Simulation summary

compound  space group  system  method  result
Ti₃Mo₂Pt  P4/mmm  -  DFT-PBEsol  density of states N(E) averaged over approximately EF ± 0.2 eV 0.984 states/eV per atom
Lu₂AsBi  R3̄m  in the La₂AsBi lattice  DFT-PBEsol  density of states N(E) averaged over approximately EF ± 0.2 eV 0.172 states/eV per atom; average vF 5.387 10⁵ m/s
CaPd₂Sn  R3̄m  ε = +4.5% along [11̄00], all other strain components zero  DFT-PBEsol  density of states N(E) averaged over approximately EF ± 0.2 eV 0.501 states/eV per atom; average vF 6.952 10⁵ m/s; strain-induced change in total energy 18.60 meV atom⁻¹; uniaxial tensile stress (negative in compression) 6.265 GPa
NbW3Ru2C3  P3m1  -  WC  density of states N(E) averaged over approximately EF ± 0.2 eV 0.643 states/eV per atom